According to PBEsol, the (110) surface of IrMnTi₄ (P4/mmm) (8.5 Å slab) has a calculated bandgap energy of 0.0 eV.
At the PBEsol level, Ca₂In₃MgZn₈ (P4̄m2) shows an atomic volume of 19 Å^3/atom.
According to HSE12s, FeRuZn₆ (Cmcm) (remark: not the ground state) has a net magnetization of 0.4 μB per atom.
At the SOGGA level, the (110) surface of Co₃Zn (P4/mmm) (5.3 Å slab) (remark: doubtful) shows a degree of spin polarisation around EF of -74.30 %.